Simulation summary

LAK on r2SCAN geometries gives an In atom (bonded to 5 O; 3.70 Å from the defect) at an O vacancy holding one H (charge +1; as H on metal; the missing O was bonded to 3 In; nearest metals In at 2.2 Å, In at 2.2 Å, In at 3.0 Å, Zn at 3.2 Å and In at 3.7 Å) in a-InGaZnO$_4$ (low density, 4.75 g/cc) (remark: such values missed their lab check, which had only other elements; a learned potential made the glass) a quadrupole coupling constant C_Q of ¹¹⁵In of 258 MHz.